Simulation summary

Within r2SCAN meta-GGA, As-doped Σ3 (111)[1-10] symmetric tilt grain boundary in bcc Mo (area per solute atom of 0.69 nm²) (remark: not checked against measurements) is found to have a free-surface segregation energy from a substitutional site in bulk Mo (negative if bound) (solute at its most stable site on either fracture surface) of -2.87 eV.